DFT results

## monoclinic Cu<sub>4</sub>CdMgSi<sub>2</sub>Se<sub>8</sub> (Pm)
DFT (PBE) results
average electron effective mass: 0.11 m_0

## Zr<sub>2</sub>Hf<sub>3</sub>S<sub>10</sub>, 2D slab, uniaxially strained by +1% along a shortest lattice vector
r2SCAN meta-GGA results
remark: doubtful
average electron effective mass: 0.56 m_0

## wolframite-type WMgO<sub>4</sub>
AM05 results
remark: doubtful: the differences between the cells may be largely numerical noise or rounding
average electron effective mass: 2.22 m_0

## GaP, +1.5% [110]/[001] shear strain
PBE+D3(BJ) results
average electron effective mass: 0.19 m_0
measured: GaP (F-43m): electron mass 0.25 m_e (n-type, cyclotron mass, B along [100], pulsed-field cyclotron resonance)

## monoclinic Ga<sub>3</sub>InN<sub>4</sub> (Cm), (100) biaxial strain, ε = +1%
DFT (PBE) results
average electron effective mass: 0.10 m_0

## monoclinic GaScO<sub>3</sub> (C2/m)
DFT (PBEsol) results
average electron effective mass: 1.16 m_0

## orthorhombic AlBN<sub>2</sub> (Pmm2), external pressure of 4.5 GPa
DFT-LDA results
average electron effective mass: 0.46 m_0

## trigonal Mg<sub>3</sub>Cd<sub>3</sub>S<sub>5</sub>Se (P3m1)
r2SCAN meta-GGA results
average electron effective mass: 0.24 m_0